monoclinic Ga2O3, substitutional carbon impurity at the oxygen site, three-coordinated O site next to two tetrahedral Ga, q = -1, 1 unpaired electron, carrier scattering omitted, defect concentration 1×10²⁰ cm⁻³ / HSE06 (partly with r2SCAN force constants) + T-matrix and Boltzmann transport (remark: the same calculation in r2SCAN missed its lab check on dopants that give free carriers; the defect's scattering is probably a little low; leaves out scattering by the defect's spin or reorientation) / average inverse relaxation time for phonon-defect scattering at 1.5 THz: 0.41 ns⁻¹ / average inverse relaxation time for phonon-defect scattering at 2 THz: 1.9 ns⁻¹ / average inverse relaxation time for phonon-defect scattering at 3 THz: 18 ns⁻¹ / average inverse relaxation time for phonon-defect scattering at 4 THz: 45 ns⁻¹ / average inverse relaxation time for phonon-defect scattering at 6 THz: 37 ns⁻¹